Relaxed structures from a DFT study of interstitial Ag at the Frank partial of interstitial type in Si (Fd-3m)

They can include metastable forms and reference structures, such as a clean host or a free molecule. Learned potentials proposed many of the starting structures, and made any amorphous part.

The defect in the dipole's cell (AgSi624, charge +3), relaxed in r2SCAN:
625
Lattice="20.0514 -20.3168 -0.0005 20.2121 20.3168 -0.0013 0 0 15.3992" pbc="T T T"
Si 25.361 -12.398 0.027
Si 18.646 -9.761 0.02
Si 14.135 -9.14 0.005
Si 20.894 -9.019 0.042
Si 14.145 -6.756 0.044
Si 25.548 6.818 0.035
Si 18.802 9.014 0.039
Si 25.576 9.206 0
Si 21.049 9.77 0.016
Si 14.343 12.382 0.022
Si 25.372 -10.055 0.063
Si 27.661 -9.536 0.105
Si 27.656 -7.155 0.119
Si 20.913 -6.671 0.081
Si 29.931 -6.601 0.131
Si 23.191 -6 0.101
Si 16.378 -5.892 0.069
Si 23.22 -3.631 0.139
Si 16.389 -3.516 0.119
Si 11.807 -2.814 0.121
Si 18.666 -2.739 0.129
Si 21.031 2.75 0.125
Si 27.779 3.428 0.066
Si 23.302 3.544 0.111
Si 16.456 3.598 0.14
Si 23.323 5.924 0.063
Si 16.499 5.972 0.101
Si 9.778 6.551 0.135
Si 18.777 6.664 0.078
Si 12.048 7.125 0.121
Si 12.042 9.506 0.104
Si 14.329 10.038 0.06
Si 29.95 -4.212 0.174
Si 25.506 -2.955 0.164
Si 18.714 -0.368 0.192
Si 20.988 0.378 0.191
Si 14.17 2.888 0.169
Si 9.763 4.152 0.181
Si 25.427 -0.541 0.274
Si 14.182 0.469 0.28
Si 11.922 -0.299 0.426
Ag 29.289 1.642 0.383
Si 27.729 -0.217 0.464
Si 8.307 -1.342 1.472
Si 6.02 -1.136 1.596
Si 33.76 1.129 1.592
Si 31.49 1.35 1.563
Si 35.872 -1.965 1.744
Si 33.763 -1.134 1.688
Si 5.965 1.128 1.665
Si 3.855 1.96 1.739
Si 37.821 1.98 1.731
Si 22.093 18.349 1.731
Si 19.944 19.158 1.749
Si 19.756 -19.147 1.752
Si 17.564 -15.995 1.836
Si 6.388 -4.763 1.84
Si 8.508 -3.637 1.841
Si 31.204 3.69 1.837
Si 33.327 4.807 1.836
Si 22.134 16.009 1.834
Si 24.12 -16.056 1.875
Si 19.76 -15.203 1.857
Si 13.094 -13.184 1.871
Si 19.753 -12.872 1.9
Si 15.277 -12.222 1.891
Si 21.989 -12.147 1.924
Si 15.28 -9.865 1.928
Si 10.815 -9.555 1.895
Si 17.507 -9.015 1.95
Si 10.861 -7.18 1.892
Si 33.343 -4.76 1.904
Si 35.638 -4.265 1.87
Si 6.367 4.738 1.906
Si 28.835 7.259 1.903
Si 22.195 9.035 1.945
Si 28.886 9.631 1.9
Si 24.418 9.903 1.925
Si 17.711 12.145 1.919
Si 24.43 12.257 1.886
Si 19.945 12.879 1.896
Si 13.264 13.232 1.95
Si 26.614 13.228 1.866
Si 19.941 15.21 1.853
Si 26.443 -13.252 1.952
Si 28.742 -10.451 2.034
Si 22.006 -9.814 1.965
Si 24.284 -9.196 1.991
Si 31.01 -7.522 2.045
Si 24.301 -6.836 2.025
Si 17.522 -6.654 1.991
Si 26.584 -6.232 2.05
Si 12.985 -6.026 1.973
Si 19.783 -5.884 2.01
Si 12.973 -3.593 2.037
Si 24.449 2.762 2.042
Si 19.883 3.527 2.048
Si 19.916 5.89 2.006
Si 26.689 6.139 1.998
Si 13.113 6.196 2.05
Si 22.175 6.673 1.987
Si 15.394 6.816 2.023
Si 8.7 7.485 2.045
Si 15.415 9.178 1.987
Si 17.691 9.809 1.961
Si 10.965 10.418 2.034
Si 26.615 -3.83 2.09
Si 19.814 -3.52 2.051
Si 22.102 -2.793 2.069
Si 15.234 -2.737 2.051
Si 22.124 -0.411 2.125
Si 17.575 0.418 2.124
Si 17.597 2.794 2.068
Si 10.796 3.148 2.14
Si 26.664 3.723 2.094
Si 13.077 3.791 2.085
Si 28.918 -3.276 2.168
Si 15.31 -0.344 2.178
Si 24.389 0.356 2.185
Si 10.886 0.713 2.425
Si 28.829 -0.886 2.511
Si 8.835 -0.075 3.336
Si 30.875 0.035 3.362
Si 5.042 -1.923 3.543
Si 32.557 -1.613 3.603
Si 2.885 -1.156 3.646
Si 7.165 1.593 3.582
Si 34.675 1.944 3.559
Si 20.768 -18.34 3.68
Si 36.857 -1.149 3.668
Si 2.854 1.159 3.666
Si 36.826 1.166 3.652
Si 18.943 18.346 3.682
Si 20.833 -15.998 3.778
Si 23.052 -15.261 3.803
Si 16.473 -15.226 3.767
Si 16.436 -12.903 3.812
Si 23.078 -12.947 3.846
Si 18.648 -12.098 3.83
Si 11.961 -10.221 3.819
Si 9.713 -6.532 3.806
Si 5.185 -4.214 3.756
Si 9.734 -4.143 3.79
Si 32.262 -3.902 3.824
Si 7.445 3.881 3.828
Si 29.968 4.183 3.783
Si 34.515 4.235 3.755
Si 29.993 6.576 3.803
Si 32.129 7.731 3.798
Si 27.737 10.274 3.826
Si 21.055 12.11 3.826
Si 27.787 12.635 3.8
Si 16.623 12.943 3.843
Si 23.265 12.925 3.808
Si 23.228 15.246 3.766
Si 16.652 15.257 3.8
Si 18.868 16.004 3.774
Si 25.361 -12.397 3.877
Si 25.373 -10.054 3.914
Si 18.651 -9.757 3.871
Si 14.122 -9.16 3.856
Si 20.899 -9.012 3.893
Si 14.139 -6.769 3.895
Si 20.922 -6.661 3.931
Si 16.373 -5.899 3.92
Si 27.905 2.835 3.944
Si 23.324 5.921 3.917
Si 18.777 6.664 3.929
Si 25.54 6.843 3.918
Si 18.802 9.014 3.889
Si 25.57 9.223 3.865
Si 21.048 9.77 3.868
Si 14.329 10.038 3.912
Si 14.343 12.381 3.877
Si 27.661 -9.535 3.956
Si 27.657 -7.154 3.973
Si 29.934 -6.609 3.995
Si 23.202 -5.978 3.952
Si 23.243 -3.602 3.991
Si 16.386 -3.52 3.969
Si 25.53 -2.9 4.017
Si 11.806 -2.813 3.972
Si 18.663 -2.741 3.98
Si 18.713 -0.37 4.042
Si 20.986 0.376 4.043
Si 21.033 2.749 3.978
Si 14.17 2.887 4.019
Si 23.307 3.536 3.969
Si 16.456 3.597 3.991
Si 9.763 4.152 4.031
Si 16.499 5.972 3.951
Si 9.778 6.551 3.985
Si 12.048 7.125 3.972
Si 12.042 9.506 3.956
Si 29.957 -4.226 4.058
Si 25.518 -0.476 4.128
Si 14.182 0.469 4.13
Si 11.922 -0.299 4.276
Si 27.778 0.283 4.272
Si 8.306 -1.341 5.322
Si 31.391 1.341 5.332
Si 6.019 -1.135 5.445
Si 33.68 1.139 5.45
Si 33.753 -1.124 5.525
Si 5.964 1.129 5.514
Si 19.759 -19.146 5.604
Si 35.861 -1.959 5.594
Si 3.854 1.96 5.589
Si 37.825 1.981 5.586
Si 22.095 18.352 5.582
Si 19.946 19.159 5.602
Si 24.119 -16.056 5.725
Si 17.564 -15.994 5.687
Si 19.759 -15.201 5.707
Si 13.084 -13.205 5.719
Si 15.267 -12.23 5.739
Si 10.811 -9.569 5.742
Si 10.861 -7.189 5.739
Si 6.386 -4.76 5.692
Si 35.636 -4.26 5.721
Si 8.507 -3.635 5.692
Si 31.189 3.646 5.681
Si 33.307 4.783 5.687
Si 28.838 7.221 5.736
Si 28.889 9.602 5.741
Si 24.428 12.263 5.742
Si 19.944 12.879 5.746
Si 26.612 13.232 5.719
Si 19.941 15.21 5.704
Si 22.133 16.012 5.683
Si 26.443 -13.252 5.802
Si 19.756 -12.87 5.751
Si 21.991 -12.143 5.774
Si 15.276 -9.872 5.777
Si 22.011 -9.809 5.814
Si 24.288 -9.186 5.84
Si 17.504 -9.018 5.799
Si 17.521 -6.657 5.84
Si 12.983 -6.031 5.822
Si 33.341 -4.749 5.753
Si 6.367 4.738 5.756
Si 26.719 6.056 5.813
Si 22.175 6.67 5.839
Si 22.194 9.033 5.797
Si 15.415 9.178 5.838
Si 17.69 9.809 5.811
Si 24.413 9.91 5.785
Si 17.711 12.144 5.77
Si 13.262 13.24 5.8
Si 28.743 -10.45 5.884
Si 31.011 -7.523 5.903
Si 24.309 -6.823 5.873
Si 26.591 -6.211 5.897
Si 19.783 -5.884 5.859
Si 26.626 -3.803 5.933
Si 12.973 -3.596 5.887
Si 19.815 -3.521 5.9
Si 22.102 -2.792 5.918
Si 15.232 -2.74 5.901
Si 24.471 2.747 5.892
Si 17.597 2.792 5.918
Si 19.883 3.526 5.9
Si 26.731 3.609 5.869
Si 13.077 3.789 5.934
Si 19.916 5.889 5.858
Si 13.113 6.193 5.899
Si 15.394 6.815 5.873
Si 8.7 7.486 5.895
Si 10.965 10.418 5.888
Si 28.907 -3.166 5.986
Si 22.127 -0.415 5.973
Si 15.309 -0.346 6.027
Si 24.392 0.349 6.024
Si 17.575 0.417 5.974
Si 10.796 3.148 5.989
Si 28.82 -0.719 6.28
Si 10.887 0.713 6.274
Si 8.835 -0.074 7.185
Si 30.869 0.073 7.194
Si 5.042 -1.92 7.393
Si 32.542 -1.593 7.438
Si 7.165 1.593 7.431
Si 34.658 1.936 7.395
Si 20.768 -18.339 7.532
Si 2.886 -1.155 7.497
Si 36.851 -1.148 7.517
Si 2.854 1.159 7.517
Si 36.812 1.167 7.498
Si 18.937 18.347 7.532
Si 20.833 -15.997 7.627
Si 16.467 -15.228 7.616
Si 5.183 -4.21 7.606
Si 9.734 -4.147 7.638
Si 29.965 4.169 7.629
Si 34.51 4.228 7.603
Si 29.99 6.563 7.648
Si 32.124 7.723 7.644
Si 27.789 12.622 7.645
Si 16.651 15.26 7.648
Si 23.225 15.254 7.615
Si 18.867 16.005 7.624
Si 23.052 -15.259 7.653
Si 16.433 -12.906 7.659
Si 23.08 -12.945 7.696
Si 25.362 -12.394 7.727
Si 18.645 -12.098 7.678
Si 11.959 -10.228 7.667
Si 18.65 -9.758 7.72
Si 14.12 -9.164 7.704
Si 20.899 -9.011 7.741
Si 14.138 -6.772 7.743
Si 9.712 -6.538 7.653
Si 32.257 -3.883 7.67
Si 7.445 3.88 7.677
Si 25.563 6.79 7.737
Si 18.8 9.014 7.739
Si 25.581 9.187 7.7
Si 21.045 9.77 7.716
Si 27.741 10.256 7.665
Si 21.053 12.111 7.675
Si 14.343 12.384 7.724
Si 16.623 12.945 7.692
Si 23.258 12.936 7.656
Si 25.375 -10.05 7.762
Si 27.663 -9.528 7.804
Si 27.658 -7.145 7.818
Si 20.924 -6.66 7.78
Si 29.926 -6.57 7.831
Si 23.203 -5.975 7.801
Si 16.372 -5.9 7.768
Si 23.246 -3.599 7.839
Si 16.386 -3.521 7.819
Si 11.806 -2.815 7.821
Si 18.663 -2.742 7.829
Si 21.04 2.746 7.825
Si 27.897 2.828 7.808
Si 23.318 3.53 7.812
Si 16.454 3.596 7.839
Si 23.331 5.911 7.763
Si 16.498 5.971 7.8
Si 9.778 6.55 7.834
Si 18.774 6.664 7.778
Si 12.049 7.12 7.821
Si 12.045 9.5 7.804
Si 14.329 10.039 7.761
Si 29.942 -4.167 7.876
Si 25.532 -2.892 7.865
Si 18.714 -0.371 7.891
Si 20.989 0.373 7.89
Si 14.169 2.886 7.868
Si 9.763 4.151 7.881
Si 25.521 -0.468 7.975
Si 14.182 0.468 7.979
Si 11.921 -0.301 8.126
Si 27.778 0.303 8.126
Si 8.308 -1.341 9.171
Si 31.392 1.356 9.17
Si 6.021 -1.134 9.296
Si 33.679 1.145 9.301
Si 35.847 -1.955 9.44
Si 33.737 -1.119 9.369
Si 5.966 1.129 9.365
Si 3.856 1.96 9.439
Si 37.815 1.98 9.433
Si 22.093 18.352 9.433
Si 19.751 -19.146 9.453
Si 17.561 -15.995 9.535
Si 6.387 -4.761 9.538
Si 8.507 -3.636 9.539
Si 31.192 3.655 9.531
Si 33.309 4.787 9.536
Si 22.133 16.012 9.536
Si 19.945 19.16 9.451
Si 24.12 -16.055 9.574
Si 19.758 -15.201 9.556
Si 13.085 -13.203 9.565
Si 19.755 -12.871 9.599
Si 15.267 -12.229 9.587
Si 21.99 -12.144 9.622
Si 15.276 -9.872 9.626
Si 10.811 -9.57 9.589
Si 17.504 -9.018 9.647
Si 10.861 -7.19 9.587
Si 33.338 -4.744 9.596
Si 35.634 -4.258 9.568
Si 6.368 4.739 9.605
Si 28.839 7.219 9.582
Si 22.194 9.032 9.641
Si 28.89 9.601 9.587
Si 24.413 9.91 9.608
Si 17.711 12.145 9.62
Si 24.428 12.263 9.578
Si 19.944 12.88 9.596
Si 13.261 13.243 9.646
Si 26.613 13.231 9.561
Si 19.94 15.211 9.554
Si 26.444 -13.252 9.65
Si 28.742 -10.45 9.731
Si 22.01 -9.809 9.663
Si 24.287 -9.187 9.688
Si 31.009 -7.521 9.73
Si 24.308 -6.824 9.722
Si 17.521 -6.657 9.689
Si 26.59 -6.212 9.745
Si 12.983 -6.031 9.671
Si 19.783 -5.885 9.708
Si 12.973 -3.596 9.736
Si 19.815 -3.522 9.749
Si 24.47 2.745 9.746
Si 19.882 3.525 9.743
Si 26.729 3.607 9.727
Si 19.915 5.889 9.704
Si 26.72 6.055 9.666
Si 13.113 6.193 9.75
Si 22.174 6.669 9.68
Si 15.393 6.815 9.722
Si 8.701 7.486 9.744
Si 15.415 9.178 9.687
Si 17.69 9.81 9.661
Si 10.965 10.419 9.727
Si 26.626 -3.804 9.778
Si 28.905 -3.163 9.834
Si 22.102 -2.793 9.766
Si 15.232 -2.74 9.75
Si 22.126 -0.416 9.822
Si 17.574 0.417 9.822
Si 17.597 2.792 9.765
Si 10.796 3.148 9.839
Si 13.077 3.789 9.785
Si 15.309 -0.346 9.877
Si 24.391 0.347 9.872
Si 28.811 -0.716 10.129
Si 10.887 0.713 10.124
Si 8.836 -0.075 11.035
Si 30.862 0.085 11.029
Si 5.043 -1.924 11.243
Si 34.654 1.941 11.247
Si 32.526 -1.592 11.286
Si 2.887 -1.156 11.347
Si 36.809 1.168 11.349
Si 7.167 1.593 11.282
Si 20.769 -18.34 11.378
Si 36.848 -1.147 11.36
Si 2.855 1.159 11.365
Si 18.935 18.348 11.379
Si 20.833 -15.998 11.476
Si 23.051 -15.261 11.502
Si 16.469 -15.227 11.466
Si 16.434 -12.905 11.507
Si 23.078 -12.947 11.545
Si 18.646 -12.098 11.527
Si 11.96 -10.222 11.515
Si 9.713 -6.532 11.499
Si 5.186 -4.214 11.454
Si 9.734 -4.143 11.487
Si 32.258 -3.888 11.516
Si 7.446 3.881 11.527
Si 29.968 4.178 11.478
Si 34.511 4.233 11.453
Si 29.994 6.573 11.496
Si 32.128 7.73 11.491
Si 25.57 9.224 11.533
Si 27.739 10.27 11.505
Si 21.055 12.11 11.524
Si 27.788 12.632 11.49
Si 16.622 12.946 11.541
Si 23.265 12.925 11.504
Si 23.228 15.246 11.464
Si 16.648 15.261 11.496
Si 18.866 16.006 11.474
Si 25.361 -12.398 11.575
Si 25.372 -10.055 11.61
Si 18.65 -9.758 11.569
Si 14.121 -9.161 11.553
Si 20.898 -9.013 11.59
Si 14.139 -6.77 11.592
Si 20.921 -6.662 11.629
Si 23.2 -5.98 11.65
Si 16.372 -5.9 11.617
Si 23.323 5.92 11.609
Si 16.499 5.971 11.65
Si 18.777 6.663 11.626
Si 25.538 6.845 11.552
Si 18.802 9.014 11.588
Si 21.048 9.769 11.564
Si 14.329 10.039 11.609
Si 14.342 12.383 11.57
Si 27.66 -9.536 11.652
Si 27.655 -7.156 11.663
Si 29.93 -6.607 11.664
Si 29.952 -4.223 11.691
Si 23.241 -3.604 11.688
Si 16.386 -3.521 11.668
Si 25.528 -2.905 11.713
Si 11.807 -2.813 11.67
Si 18.663 -2.742 11.677
Si 18.712 -0.37 11.74
Si 20.985 0.375 11.737
Si 21.03 2.748 11.672
Si 27.906 2.826 11.664
Si 14.17 2.886 11.718
Si 23.303 3.534 11.653
Si 16.456 3.597 11.688
Si 9.763 4.153 11.731
Si 9.778 6.551 11.684
Si 12.048 7.125 11.67
Si 12.042 9.507 11.651
Si 25.514 -0.483 11.821
Si 14.183 0.468 11.829
Si 11.922 -0.299 11.975
Si 27.769 0.27 11.993
Si 8.307 -1.342 13.021
Si 31.376 1.363 13.017
Si 6.02 -1.136 13.145
Si 33.668 1.147 13.148
Si 33.741 -1.119 13.207
Si 5.965 1.128 13.214
Si 19.759 -19.147 13.3
Si 35.852 -1.955 13.286
Si 3.855 1.96 13.288
Si 37.825 1.98 13.277
Si 22.094 18.349 13.281
Si 19.945 19.158 13.298
Si 24.119 -16.056 13.424
Si 17.565 -15.995 13.384
Si 19.76 -15.202 13.405
Si 13.09 -13.192 13.413
Si 19.753 -12.872 13.449
Si 15.273 -12.225 13.436
Si 10.815 -9.556 13.436
Si 10.861 -7.18 13.435
Si 6.388 -4.764 13.389
Si 33.339 -4.754 13.441
Si 35.633 -4.258 13.417
Si 8.508 -3.637 13.389
Si 31.185 3.683 13.389
Si 33.313 4.796 13.387
Si 28.84 7.251 13.419
Si 28.887 9.626 13.432
Si 24.43 12.257 13.434
Si 19.945 12.879 13.445
Si 26.614 13.228 13.413
Si 19.94 15.21 13.402
Si 22.134 16.009 13.383
Si 26.443 -13.252 13.501
Si 21.989 -12.148 13.472
Si 15.278 -9.867 13.475
Si 22.006 -9.814 13.513
Si 24.283 -9.197 13.538
Si 17.506 -9.017 13.497
Si 17.521 -6.655 13.538
Si 12.985 -6.026 13.52
Si 26.653 3.734 13.463
Si 6.367 4.738 13.455
Si 26.687 6.144 13.475
Si 22.174 6.673 13.531
Si 22.195 9.034 13.493
Si 15.415 9.178 13.536
Si 17.691 9.809 13.51
Si 24.418 9.902 13.468
Si 17.711 12.144 13.468
Si 13.261 13.236 13.493
Si 28.742 -10.451 13.581
Si 31.008 -7.519 13.585
Si 24.299 -6.837 13.571
Si 26.582 -6.236 13.593
Si 19.782 -5.885 13.557
Si 26.615 -3.834 13.622
Si 12.973 -3.593 13.585
Si 19.813 -3.521 13.598
Si 28.92 -3.284 13.643
Si 22.101 -2.795 13.615
Si 15.234 -2.738 13.6
Si 17.597 2.793 13.616
Si 24.446 2.758 13.59
Si 19.882 3.527 13.595
Si 13.077 3.791 13.634
Si 19.916 5.89 13.555
Si 13.113 6.195 13.598
Si 15.394 6.816 13.572
Si 8.7 7.486 13.594
Si 10.964 10.42 13.58
Si 22.12 -0.414 13.671
Si 15.31 -0.344 13.727
Si 24.386 0.35 13.707
Si 17.575 0.418 13.673
Si 10.796 3.148 13.689
Si 28.837 -0.892 13.923
Si 10.887 0.713 13.974
Si 30.907 -0.04 14.804
Si 8.835 -0.075 14.885
Si 5.043 -1.924 15.092
Si 7.166 1.592 15.131
Si 34.673 1.951 15.074
Si 20.769 -18.34 15.229
Si 32.597 -1.639 15.154
Si 2.886 -1.157 15.196
Si 36.848 -1.148 15.21
Si 2.855 1.157 15.215
Si 36.823 1.168 15.192
Si 18.936 18.347 15.228
Si 20.833 -15.998 15.326
Si 16.475 -15.226 15.315
Si 5.186 -4.214 15.305
Si 9.734 -4.145 15.338
Si 34.517 4.239 15.301
Si 30.005 4.373 15.326
Si 32.168 7.792 15.344
Si 27.788 12.628 15.344
Si 23.228 15.246 15.315
Si 16.65 15.259 15.344
Si 18.867 16.005 15.323
Si 23.052 -15.261 15.352
Si 16.434 -12.904 15.358
Si 23.078 -12.947 15.395
Si 18.646 -12.1 15.378
Si 11.975 -10.178 15.367
Si 9.713 -6.535 15.353
Si 32.262 -3.919 15.371
Si 7.445 3.88 15.377
Si 30.026 6.724 15.357
Si 27.741 10.264 15.365
Si 21.055 12.11 15.374
Si 16.623 12.944 15.39
Si 23.265 12.926 15.355
